Simulation summary

According to r2SCAN meta-GGA, RbTiF4 in P4/nmm has a magnetic moment of 0.00 μB/atom.